First-principles data

decomposition of Pt(CH<sub>2</sub>CHCH<sub>2</sub>)* to Pt* + CH<sub>2</sub>CHCH<sub>2</sub>* over silicon-terminated PtSi(011) (indexed with b < a < c)
functional: rev-vdW-DF2
Pt–C distance in the transition state, breaking bond: 2.71 Å
absolute value of the transition-state imaginary frequency, frozen slab: 173 cm-1
transition-state net Bader charge of the adsorbate: -1.63 e
ZPVE correction to the forward barrier height: -0.05 eV